(311) Y2CoRu surface (Fm-3m) by DFT-r2SCAN → work function 3.1 eV
(111) Y2Zn surface (Pnma) by DFT-r2SCAN → work function 2.9 eV
(114) TaNi5Be2 surface (P4/nmm), ISPIN = 1 by DFT-r2SCAN → work function 5.1 eV
(11-20) Zr3FeAl5 surface (P-3m1) by DFT-r2SCAN → work function 4.2 eV
(112) TiCoP surface (Pnma), ISPIN = 1 by DFT-r2SCAN → work function 4.3 eV
(010) Ta2V3S8 surface (C2/m) by DFT-r2SCAN → work function 5.1 eV
(001) CaB2C2 surface (I4/mcm) by DFT-r2SCAN → work function 1.3 eV
(111) Sr2RhH6 surface (Fm-3m) by DFT-r2SCAN → work function 1.0 eV
(0001) RbY2Te3 surface (P63/mmc) by r2SCAN+rVV10 → work function 1.8 eV
(01-15) YHf2ZrN4 surface (R-3m) by DFT-r2SCAN → work function 2.4 eV
(101) La4LuON4 surface (C2/m) by r2SCAN+rVV10 → work function 2.0 eV
(110) PdCr2O6 surface (P42/mnm) by DFT-r2SCAN → work function 6.5 eV
Pd5CuAu3In (C2/m), (40-3) surface by DFT-r2SCAN → work function 5.0 eV
(131) Y2WC2 surface (C2/c) by DFT-r2SCAN → work function 3.2 eV
(001) Ba3NTe surface (Cmcm) by DFT-PBEsol → work function 2.2 eV
Th3UC4 (Cmmm), (201) surface by DFT-PBEsol → work function 2.6 eV